| formula | space group | method | remark | result |
|---|---|---|---|---|
| CrFe2Pt4 | P4/mmm | r2SCAN | the magnetic order is undecided | site magnetic moment (max.) 3.35 μB; saturation magnetisation μ_0M_s 0.00 T; modulus of the electron spin polarization P(EF) 0.00 %; ferromagnetic stabilization energy relative to the lowest competing magnetic order -119 meV per magnetic atom |
| Ni2Mo3O12 | Pbcn | r²SCAN+U | - | site magnetic moment (max.) 1.04 μB; saturation magnetisation μ_0M_s 0.00 T; ferromagnetic stabilization energy relative to the lowest competing magnetic order -2 meV per magnetic atom |